Calculated properties

Calculations on one Ne atom in amorphous-phase LaAlO<sub>3</sub> (at one cell's bottleneck, in a ring of 2 Al, 2 La and 4 O atoms, centred 1.15 Å from the nearest atom of the undisturbed glass, closest contact Ne to O 2.33 Å, at the transition state) with r2SCAN+rVV10 (remark: a learned potential made the glass; bonds of the glass change; the top is approximate, as no saddle converged) yield a Bader charge on Ne of -0.07 e, a maximum host-atom displacement of 1.22 Å and a strain energy of the glass network of 0.83 eV.
Calculations on Si<sub>2</sub>H<sub>6</sub>(ads) → SiH<sub>3</sub>SiH<sub>2</sub>(ads) + H(ads) on Si-terminated tetragonal MoSi<sub>2</sub>(112), C<sub>6</sub>H<sub>6</sub>-precovered at 1.8 nm⁻² (A = 1.65 nm²) with harmonic transition-state theory on optB88-vdW//rev-vdW-DF2 (remark: the same calculation in rev-vdW-DF2 missed its lab check on clean surfaces' barriers; an adsorbed state may be short-lived; DFT didn't follow the whole path) yield a log₁₀(k_−1/s⁻¹), reverse step, per site with θ = 1 for each reacting adsorbate, T = 300 °C of 2.8.
Calculations on the gas-phase ligand exchange via proton transfer MoF<sub>5</sub> + HN(CH<sub>3</sub>)<sub>2</sub> → Mo(N(CH<sub>3</sub>)<sub>2</sub>)F<sub>4</sub> + HF with ωB97X-D3(BJ) yield a molar reaction entropy Δ<sub>r</sub>S at T = 298 K and p = 1 bar of -37.7 J/(mol K) and a zero-point energy correction to the reaction enthalpy of -5.7 kJ/mol.
Calculations on gaseous InMe2(OAc) (name: (acetato)dimethylindium) with binary-encounter-Bethe (BEB) theory on G0W0 levels//ωB97X-D3(BJ) (remark: not checked against measurements) yield an E(σ<sub>max</sub>) for electron-impact ionization of 80 eV.
Calculations on In on Hf's site next to N on O's site in monoclinic HfO2 in P21/c (charge +3, spin 1/2, on the O site with 3 Hf at a mean 2.08 Å, about C1 symmetry, nucleus: Hf with 7 O at 2.03 to 2.31 Å, 3.1 Å from the atom with the most spin) with PBEsol on HSE06 geometries yield an integrated spin magnetization in the atom's Voronoi volume of 0.012 electrons.
With r2SCAN molecular dynamics, we obtain for the recoil ejection of NH3 from the surface of rearranged amorphous Si<sub>3</sub>N<sub>4</sub> with NH<sub>2</sub> and NH, then modified by adding 3.4 HCl per nm² (whole NH<sub>3</sub> group kicked along the outward surface normal, 1 N–Si bond to the surface, group's N atom 2.00 Å below the topmost atom, 1.16 nm² cell, 0 K) (remark: not checked against measurements; may be off, as the trajectory didn't conserve energy well; a learned potential made the glass; the threshold for a recoil of one of its atoms alone could be quite different) a threshold recoil energy of 4.18 eV and a threshold recoil energy / frozen-atom removal energy of 1.17.
Calculations on the surface reaction Al(C<sub>2</sub>H<sub>5</sub>)Cl* → Al(C<sub>2</sub>H<sub>5</sub>)* + Cl* over θ-CuAl<sub>2</sub>(101) (Al/Cu termination) with r2SCAN+rVV10//rev-vdW-DF2 (remark: this method puts whole depositions too far uphill) yield a ΔE<sub>rxn</sub> (species adsorbed separately) of -0.18 eV.
Calculations on an O atom (bonded to 3 In and 1 Zn at 2.10 to 2.30 Å) in a-InZnO (In:Zn = 2:1) (melt-quench model no. 7, without defects) with DFT (r2SCAN) (remark: such values missed their lab check; a learned potential made the glass) yield a C_Q (e²qQ/h) of ¹⁷O of 1.37 MHz and a η<sub>Q</sub> of 0.63.
With DFT (r2SCAN), we obtain for (Ca, Hf) co-doped layered hexagonal AlN with 16.7% Ca and 16.7% Hf on the cation sites, layers held flat (ε<sub>xx</sub> = ε<sub>yy</sub> = -2% referred to the wurtzite phase's (0001) plane, one SQS realization, Al<sub>32</sub>Ca<sub>8</sub>Hf<sub>8</sub>N<sub>48</sub>) (remark: not checked against measurements) an energy referenced to the wurtzite film of 442.3 meV per formula unit.
With DFT (r2SCAN), we obtain for antimony impurity atoms dissolved in rhodium monosilicide in Pnma, no. 62 (chemical potentials bounded by the elemental phases or spontaneous vacancy formation, competing compounds not considered) (remark: this method missed its lab check) an activation energy for Si-vacancy-mediated diffusion at equilibrium under Rh-rich conditions, referenced to the most stable site of 2.51 eV and an equilibrium E<sub>a</sub> for Si-vacancy-assisted diffusion from the ground-state site, Si-rich of 4.20 eV.
Calculations on MgZnO<sub>2</sub> (Pmc21) with W replacing 6.25% of the Zn atoms, i.e. 1.3×10²¹ W atoms per cm³ (ordered alloy, periodic array of neutral dopants, at the undoped r2SCAN lattice, site symmetry 1, no spin-orbit coupling) with LAK on r2SCAN geometries (remark: not checked against measurements; another form is close in energy, and other methods may prefer it) yield a supercell magnetic moment per dopant atom of 2 μ_B, a spin magnetic moment at the W site of 1.45 μ_B and a magnetic moment on the ligands of W of 0.12 μ_B.
With optB88-vdW//rev-vdW-DF2, we obtain for loss of a C atom from CNH<sub>2</sub>* to the Pt(111) surface, leaving NH<sub>2</sub>* + C* (remark: not checked against measurements) a ΔE<sub>rxn</sub> (species adsorbed separately) of 0.85 eV.